First-principles data

Sn5Ge7 in P-4m2, point defect B_Ge (site 4 of 4), 1 in every 14 substituted | PBEsol | density of states within about 0.4 eV of the Fermi level: 0.147 states/eV per atom
Zn2MnNbO6 in P1 | r2SCAN+rVV10 | net moment: 0.40 μB per atom